DFT results

Calculations on CuGaSeS in Cc, no. 9 with r²SCAN yield a shear modulus of 36 GPa and a Young's modulus of 93 GPa.

With r²SCAN, we obtain for Y₂Pt₄Ga₃(101) in Cmce, no. 64 a surface energy of 1.3 J/m2.

Calculations on Y₃C₂ in Fddd, no. 70 with GGA-PBEsol yield a largest atomic moment of 0.06 μB, a magnetisation of 0.11 T and a size of the spin polarisation at Fermi level of 68 %.

With r²SCAN, we obtain for L21 GdAu₂In a formation energy of -0.7 eV/atom.

With r²SCAN, we obtain for Sc₂In₂S in R3̄m, no. 166 a volume of 23 Å³/atom.

With r²SCAN, we obtain for LaFeTeO₆ in P3̄1c, no. 163 a bulk modulus of 140 GPa.

With r²SCAN+rVV10, we obtain for La₄In₂N in I4/mmm, no. 139 a magnetic moment of 0.0 μB/atom.

Calculations on Pb₃Se₄(112̄6) in R3̄m, no. 166 with r²SCAN+rVV10 yield a surface energy of 0.3 J/m2.